| formula | symmetry | case | method | remark | result |
|---|---|---|---|---|---|
| monoclinic Hf3ZrO | C2/c | - | HSE06, intrinsic part, bands filled at 300 K | - | spin-Hall conductivity (SHC) at the HSE06 level -120 ħ/e S/cm; HSE06 spin Hall conductivity with spin polarization parallel to the spin current 124 ħ/e S/cm |
| orthorhombic Sc3SbTe2 | Immm | - | Meep, on r2SCAN+rVV10 | - | wire grid polarizer contrast ratio at 193 nm 24.9 dB; TM transmittance of the wire-grid polarizer at 193 nm 28 % |
| tetragonal Sr4SbAsO | P4/nmm | temperature: 300 | Boltzmann equation in PET-MAD, on a structure that the potential relaxed and DFT didn't | - | average phonon linewidth-to-frequency ratio at 300 K from the Boltzmann transport equation with a machine-learned interatomic potential 15.55 % |
| orthorhombic LiNiMnO4 | Imma | - | Boltzmann equation in r2SCAN+U | without scattering by spins | lattice thermal conductivity anisotropy κ_max/κ_min at 300 K (r2SCAN+U, BTE) 1.44; κ_lat along the lowest-conductivity axis (T = 300 K, BTE, r²SCAN+U) 16.45 W/m·K; isotropically averaged lattice contribution to the thermal conductivity at 300 K (DFT+U, r2SCAN functional) 20.34 W/m·K |
| orthorhombic Pd2Se3 | Pmmn | - | hybrid DFT (HSE06) | - | theoretical lowest direct bandgap 1.02 eV |
| tetragonal ThRe2Al2B | P4/mmm | - | DFT (r2SCAN) | - | atomic volume 16.9 Å3/atom |
| orthorhombic La2PtCu3 | Imm2 | - | DFT (r2SCAN) | - | atomic volume 21.1 Å3/atom |
| orthorhombic cobalt digermanide (CoGe2) | Cmce | - | DFT (r2SCAN) | - | atomic volume 14.1 Å3/atom |
| orthorhombic YSc2S4(131) slab | Cmcm | - | DFT (r2SCAN) | - | specific surface energy 0.77 J/m^2 |
| LiAlTe2 | I-42d | - | Boltzmann equation in r2SCAN | - | relative coherence contribution to the lattice thermal conductivity at 300 K (BTE, r2SCAN) 1.32 %; ratio of largest to smallest principal lattice thermal conductivity at 300 K from the phonon Boltzmann equation at the r²SCAN level 1.35; minimum over directions of the lattice thermal conductivity κ_l at 300 K from r2SCAN Boltzmann transport 6.39 W/m·K; average phonon linewidth-to-frequency ratio at 300 K from the Boltzmann transport equation with r2SCAN 1.12 %; BTE-calculated mean phonon thermal conductivity κ_ph at 300 K using the r²SCAN functional 7.13 W/m·K; mean phonon thermal conductivity κ_ph at 300 K and 20 nm grain size calculated with the r2SCAN functional 1.75 W/m·K |
| Nd2Rh4Sn3 | Cmce | - | r2SCAN, with independent particles | - | thin-film extinction coefficient (k) at λ = 365 nm 2.40; real part of the film's complex refractive index at 365 nm 2.41 |
| monoclinic LaMnN3 | C2/m | - | DFT (r2SCAN) | - | magnetic moment per atom 0.00 Bohr magnetons per atom |